DFT results

| Compound | Symmetry | Case | expt. | Functional | Remark | Result |
|---|---|---|---|---|---|---|
| AlPdTm | Pnma | - | - | anisotropic Eliashberg theory in r2SCAN | - | superconducting temperature by anisotropic Eliashberg theory in r2SCAN, with any correction for spin-orbit coupling 0.0 K |
| Cd4ZnTe5 | R3m | - | - | r2SCAN+rVV10 | - | lattice thermal conductivity in its best direction at 300 K by the Boltzmann equation in r2SCAN 3.79 W/(m K) |
| spinel Ga2O4Zn | Fd-3m | (100)-oriented surface | - | r2SCAN | - | surface energy 1.4 J/m² |
| Co2FeTb2 | Cmce | - | - | r2SCAN | 4f moments left out | largest atomic moment 2.53 μB; magnetisation 0.00 T; size of the spin polarisation at Fermi level 0.00 %; lead of parallel spins over the best other order -31 meV per magnetic atom |
| CuAu-I In0.5Al0.5As | - | - | - | r2SCAN | - | net magnetic moment 0.0 μB per atom |
| hexacelsian (Al2BaO8Si2) | P-3 | (0001)-oriented surface | - | r2SCAN | - | surface energy 0.7 J/m² |
| Ba2CuO4Sc | P4/mmm | - | - | r2SCAN+U | - | share of the heat-carrying phonons' scattering that is by four-phonon collisions at 300 K by the Boltzmann equation in r2SCAN+U 12.6 % |
| BaO4Y2 | Pnma | - | linear thermal expansion coefficient = 10.8 10⁻⁶/K (298 to 1273 K) | r2SCAN | - | share of the positive part of the expansion at 300 K that modes with a negative Grüneisen parameter cancel, by r2SCAN 0.00 %; mean linear thermal expansion at 300 K in the full quasi-harmonic approximation by r2SCAN 10.0 10⁻⁶/K; mismatch between 5 × 10⁻⁶/K and the mean linear thermal expansion from 300 to 1000 K by r2SCAN 5.55 10⁻⁶/K |
| KZnAs | P63/mmc | - | - | r2SCAN | - | shear modulus 26 GPa; Young's modulus 64 GPa |
| HfSe | P-6m2 | - | - | r2SCAN | - | mean absorption of a small sphere in water from 400 to 700 nm 12.0 μm² per μm³ |
| CuHgInTe3 | C2221 | temperature: 300, mass of: Cu, mass: 157.7 | - | Boltzmann equation in r2SCAN, with Cu's mass set to 157.7 | - | mean width of the phonons, as a share of their frequency, at 300 K by the Boltzmann equation in r2SCAN, with one element's mass changed 3.34 %; share of the lattice thermal conductivity that is tunnelling between modes at 300 K by the Boltzmann equation in r2SCAN, with one element's mass changed 5.15 %; share of the heat-carrying phonons' scattering that is by four-phonon collisions at 300 K by the Boltzmann equation in r2SCAN, with one element's mass changed 31.8 %; free path beyond which half of the heat is carried at 300 K by the Boltzmann equation in r2SCAN, with one element's mass changed 95.5 nm |
| NbMoGaC | P-3m1 | - | - | r2SCAN | - | volume 14 Å³ per atom |
| Rb2HgSnS4 | C2 | - | - | r2SCAN+rVV10 | - | bulk modulus 23 GPa |
| B6MoTi2 | P6/mmm | - | - | r2SCAN | - | density 5.55 g/cm³; energy above competing phases 32 meV/atom; cohesive energy 6.64 eV/atom; states at Fermi level 0.30 per eV per atom |
| niningerite (MgS) | - | start: r²SCAN | - | GW (G₀W₀@r2SCAN) | - | calculated band gap 4.8 eV |
| murdochite-type MnNi6O8 | - | - | - | r2SCAN+U with independent particles and r2SCAN+U's gap | - | electronic permittivity by independent particles 5.53; absorption coefficient at 589 nm 0.00 per μm; limiting solar efficiency of a film 50 nm thick 3.0 % |